[r²SCAN+rVV10] hydroxylated monoclinic (-111) HfO2 with surface densities of 2.3 × 10¹⁴ cm⁻² terminal OH, 2.3 × 10¹⁴ cm⁻² bridging OH and 2.3 × 10¹⁴ cm⁻² H2O, surface O atom (bonded to 3 Hf, and to Hf of the adsorbate; 1.2 Å below the adsorbate-free surface's top heavy atom) beside intact adsorbed HfCl4, areal coverage of 0.76 per square nanometer (remark: a bond of the surface opens): length of the shortest oxygen–hafnium bond = 2.16 Å, longest O–Hf bond length = 2.46 Å, O–Hf(ads) bond length = 2.11 Å